DFT results

Ti2PdAsTe2 (R-3m, no. 166) was studied in r2SCAN (remark: the magnetic order is undecided), where its magnetic moment equals 0.0 μB per atom.
CH3NH3TlGe2Cl6 (P1, no. 1) was studied in HSE06, where its theoretical energy gap equals 3.0 eV.
PdK2As2 (Cmcm, no. 63) was studied in r2SCAN+rVV10, where its E_form equals -0.6 eV atom⁻¹.
Within r2SCAN, ScY4Si3 (I4/mcm, no. 140) is found to have a B_0 of 76 GPa.